DFT results

We ran r²SCAN+rVV10 on wurtzite Al0.67Sc0.33N with P on 2.08% of the anion sites (stress-free, one quasi-random Al32Sc16PN47 cell, uniform polarization reversal through the layered hexagonal structure) and found that its mean travel of the anions relative to the cations is 1.032 Å and its effective charge of an anion over its travel is -3.02 e.
When ZrO2 (polar orthorhombic, No. 29) doped with Ta on 6.25% of cation sites and N on 3.12% of anion sites (zero pressure, single Zr30Ta2O62N2 SQS realization, uniform (no nucleation or domain walls) switching via Pbcm with through-plane O displacement past the cations) is calculated with r²SCAN+rVV10, the mean travel of the anions relative to the cations is 0.695 Å and the effective charge of an anion over its travel is -2.02 e.